First-principles data

We ran r²SCAN with HSE06 band edges on a C-site vacancy in 4H-silicon carbide (Wyck. 2a, frac. coords. 0 0 0.19, most defect-favoring growth limit) and found that its defect formation energy of the +2 charge state for E_F at the valence band edge is 0.74 eV, its defect formation energy of the +1 charge state for E_F at the valence band edge is 2.42 eV, its defect formation energy of the 0 charge state for E_F at the valence band edge is 4.35 eV, its defect formation energy of the -1 charge state for E_F at the valence band edge is 7.14 eV and its defect formation energy of the -2 charge state for E_F at the valence band edge is 9.95 eV.

We ran r²SCAN with HSE06 band edges on Te on S's site in Ag2Al2TeS3 in C2 (site 4c at 0.25 0.29 0.7, in the growth that favours it most) and found that its defect formation energy of the +2 charge state for E_F at the valence band edge is 0.48 eV, its defect formation energy of the +1 charge state for E_F at the valence band edge is -0.37 eV and its defect formation energy of the 0 charge state for E_F at the valence band edge is 0.14 eV.

We ran r²SCAN with HSE06 band edges on an O-site vacancy in Mo₄O₁₅Y₂ in P2₁/c, no. 14 (Wyckoff 4e, fractional coordinates (0.28, 0.65, 0.08), defect formation energy minimized over allowed chemical potentials) (remark: further charges may be stable) and found that its defect formation energy of the +2 charge state for E_F at the valence band edge is -4.57 eV and its defect formation energy of the +1 charge state for E_F at the valence band edge is -1.72 eV.

We ran r²SCAN with HSE06 band edges on a F-on-S substitution in S₂SeZn₃ in Cc, no. 9 (Wyck. 4a, frac. coords. 0.39 0.25 0.63, most defect-favoring growth limit) and found that its defect formation energy of the +1 charge state for E_F at the valence band edge is -0.47 eV and its defect formation energy of the -1 charge state for E_F at the valence band edge is 4.08 eV.

We ran r²SCAN with HSE06 band edges on a S-on-O substitution in I₆Li₂O₁₈Pt in P3, no. 143 (3d position, fractional coordinates 0.53, 0.39, 0.32, host decomposition products as atomic reservoirs) (remark: further charges may be stable) and found that its defect formation energy of the +2 charge state for E_F at the valence band edge is 4.72 eV, its defect formation energy of the +1 charge state for E_F at the valence band edge is 6.41 eV and its defect formation energy of the 0 charge state for E_F at the valence band edge is 8.04 eV.

When a Ba-site vacancy in Ba₃S₂Se₅Th in Imm2, no. 44 (Wyck. 2a, frac. coords. 0 0 0, most defect-favoring growth limit) is calculated with r²SCAN+rVV10 with HSE06 band edges, the defect formation energy of the -2 charge state for E_F at the valence band edge is 3.42 eV.

When In on Al's site in InAlO3 in P63/mmc (in the growth that favours it most) is calculated with r²SCAN with HSE06 band edges, the defect formation energy of the 0 charge state for E_F at the valence band edge is 0.48 eV.

We ran r²SCAN with HSE06 band edges on a Zr-on-Sc substitution in scandium oxysulfide in P6₃/mmc, no. 194 (under the most favorable growth conditions for the defect) (remark: further charges may be stable) and found that its defect formation energy of the +1 charge state for E_F at the valence band edge is -2.18 eV.

We ran r²SCAN with HSE06 band edges on an O-site vacancy in Ag₂BGaO₄ in I4̄, no. 82 (host decomposition products as atomic reservoirs) (remark: further charges may be stable) and found that its defect formation energy of the +2 charge state for E_F at the valence band edge is -0.16 eV, its defect formation energy of the +1 charge state for E_F at the valence band edge is 1.36 eV and its defect formation energy of the 0 charge state for E_F at the valence band edge is 2.46 eV.

We ran r²SCAN with HSE06 band edges on Li on Ta's site in Li8TaNb7O24 in R3 (in the growth that favours it most) and found that its defect formation energy of the -4 charge state for E_F at the valence band edge is 13.47 eV.

When B vacancy in BiSc(BO3)2 in R-3 (in the growth that favours it most) is calculated with r²SCAN with HSE06 band edges (remark: further charges may be stable), the defect formation energy of the +2 charge state for E_F at the valence band edge is 1.70 eV, the defect formation energy of the +1 charge state for E_F at the valence band edge is 2.57 eV, the defect formation energy of the 0 charge state for E_F at the valence band edge is 4.29 eV, the defect formation energy of the -1 charge state for E_F at the valence band edge is 5.76 eV, the defect formation energy of the -2 charge state for E_F at the valence band edge is 7.29 eV and the defect formation energy of the -3 charge state for E_F at the valence band edge is 8.77 eV.

We ran r²SCAN+rVV10 with HSE06 band edges on a Mo interstitial in molybdite (molybdenum(VI) oxide) (host decomposition products as atomic reservoirs) (remark: further charges may be stable) and found that its defect formation energy of the 0 charge state for E_F at the valence band edge is 5.33 eV.